At the TASK on r²SCAN geometries level, 3C-SiC (F-43m) with Al on 1.56% of the C sites (7.6×10²⁰ cm⁻³) (periodic array of neutral dopants, at the undoped r2SCAN lattice, no spin-orbit coupling) (remark: not checked against measurements) shows a percentage contribution of aluminum to the conduction band minimum (CBM) of 1.4 % and an exchange splitting of the conduction band minimum (minority minus majority spin) of 0.014 eV.
At the HSE06 on r²SCAN geometries level, 4H-SiC (P63mc) with Al on 2.78% of the C sites (1.3×10²¹ cm⁻³) (periodic array of neutral dopants, site beside 4 Si (quasi-cubic), at the undoped r2SCAN lattice, site symmetry 3m, no spin-orbit coupling) (remark: not checked against measurements; another form is close in energy, and other methods may prefer it) shows a percentage contribution of aluminum to the conduction band minimum (CBM) of 1.7 % and an exchange splitting of the conduction band minimum (minority minus majority spin) of 0.024 eV.